crystal & system & theory & remark & closest approach of the molecule's Hf to any surface O atom [Å] & closest approach of the molecule's I to any surface Mo atom [Å] & maximum adsorption-induced Hf–I bond stretching in the molecule [%] & Bader charge of the adsorbate [e] \\
\hline
amorphous MoO$_3$ surface bearing 4.1 OH groups per square nanometer, a model of the native oxide on Mo metal & HfI4 adsorbed, lateral cell area: 1.46 nm² & r2SCAN+rVV10 & includes a rearrangement of the surface; one patch of a glass that a learned potential made & 2.10 & 3.08 & 14 & 0.33 \\